DFT results

[DFT (PBEsol)] rhombohedral Ca₂PdAl₃ (space group R3̄m), Ga at the Al position (Ga_Al), 1 in every 12 substituted: energy of substitution = -0.2 eV
[r2SCAN+SOC] trigonal Pd₂BiTe₃ (space group P3̄m1), P at the Te position (P_Te), 1 in every 18 substituted (remark: doubtful: it includes the strain energy of another functional's geometry): energy of substitution = 0.8 eV
[HSE06 hybrid DFT] orthorhombic PtCu (space group Pmc2₁), Pd at the Pt position (Pd_Pt) (next to 9 Cu and 3 Pt), 1 in every 12 substituted: energy of substitution = 0.0 eV
[revTPSS] monoclinic SnGeTe₂ (space group C2), Sb at the Sn position (Sb_Sn) (site 2 of 3), 1 in every 9 substituted (remark: doubtful: it includes the strain energy of another functional's geometry): energy of substitution = 0.9 eV
[BLYP] rhombohedral Li₄CuBr₅ (space group R3m), Te at the Br position (Te_Br) (site 3 of 5), 1 in every 15 substituted (remark: doubtful: it includes the strain energy of another functional's geometry): energy of substitution = 1.4 eV
[SevenNet-l3i5 (machine-learned potential)] monoclinic ZrTi₂InB (space group P2/m), Nb at the Zr position (Nb_Zr), 1 in every 6 substituted: energy of substitution = 0.5 eV
[rev-vdW-DF2] rhombohedral Lu₃Pd₄ (space group R3̄), Cu at the Pd position (Cu_Pd) (site 2 of 3), 1 in every 16 substituted: energy of substitution = 1.3 eV
[AM05] monoclinic SnGeSi₄ (space group Pm), Ga at the Si position (Ga_Si) (site 4 of 8), 1 in every 16 substituted (remark: doubtful: it includes the strain energy of another functional's geometry): energy of substitution = -0.2 eV
[HSE06 hybrid DFT] orthorhombic CaTi₂O₄ (space group Cmcm), Pb at the Ti position (Pb_Ti), 1 in every 12 substituted: energy of substitution = 6.0 eV
[SevenNet-l3i5 (machine-learned potential)] B2 CoGa (space group Pm-3m), In substituting for Ga, 1 in 16: energy of substitution = 1.1 eV
[DFT (PBEsol)] Pt2Al3 (space group P-3m1), Zr substituting for Al (6-fold site), 1 in 18: energy of substitution = 1.1 eV
[DFT (PBEsol)] orthorhombic Na₂Pd₃O₄ (space group Immm), Ga at the Pd position (Ga_Pd) (site 2 of 2), 1 in every 12 substituted: energy of substitution = -1.6 eV
[DFT-LDA] monoclinic CaPd₆Sn₆ (space group C2/m), In at the Sn position (In_Sn) (site 2 of 3), 1 in every 12 substituted (remark: doubtful: it includes the strain energy of another functional's geometry): energy of substitution = -0.1 eV
[DFT (PBEsol)] LaPt2B2C (space group I4/mmm), Ge substituting for C, 1 in 5: energy of substitution = 2.3 eV
[TM] orthorhombic CsNaTiO₃ (space group Cmcm), P at the O position (P_O) (6-fold site), 1 in every 18 substituted (remark: doubtful: it includes the strain energy of another functional's geometry): energy of substitution = 7.0 eV
[MS1] Au4InSn2 (space group Pbam), Ag substituting for Au (next to 2 Au, 2 In and 3 Sn), 1 in 16 (remark: doubtful: it includes the strain energy of another functional's geometry): energy of substitution = 0.4 eV
[r2SCAN meta-GGA] cubic HfCo₅ (space group F4̄3m), Rh at the Co position (Rh_Co) (16-fold site), 1 in every 20 substituted (remark: doubtful: it includes the strain energy of another functional's geometry): energy of substitution = -0.9 eV
[SCAN+rVV10] monoclinic In₃Ga₃SeTe₅ (space group Cm), Pb at the Ga position (Pb_Ga) (site 2 of 3), 1 in every 9 substituted (remark: doubtful: it includes the strain energy of another functional's geometry): energy of substitution = 1.0 eV
[HSE06 hybrid DFT] M-type GdTaO₄ (space group C2/c), Se at the Ta position (Se_Ta), 1 in every 4 substituted (remark: doubtful: it includes the strain energy of another functional's geometry): energy of substitution = 9.5 eV
[MACE-MPA-0 (machine-learned potential)] orthorhombic AuIn₃SnSb (space group Pmm2), Ge at the Sn position (Ge_Sn), 1 in every 4 substituted: energy of substitution = 0.2 eV
[DFT (PBEsol)] rhombohedral Zr₂Ge₃SiN₈ (space group R3m), Sb at the Si position (Sb_Si), 1 in every 4 substituted: energy of substitution = 3.3 eV
[PET-MAD-S 1.6 (machine-learned potential)] Sc2GaAlN4 (space group P2/m), Sn substituting for Al, 1 in 4: energy of substitution = 3.4 eV
[r2SCAN meta-GGA] tetragonal Cs₂PbCrCl₆ (space group I4/m), Bi at the Pb position (Bi_Pb), 1 in every 4 substituted (remark: doubtful: it includes the strain energy of another functional's geometry): energy of substitution = 1.4 eV
[HSE06 hybrid DFT] triclinic MgZr₆N (space group P1̄), Nb at the Zr position (Nb_Zr) (14-fold site), 1 in every 18 substituted: energy of substitution = 0.6 eV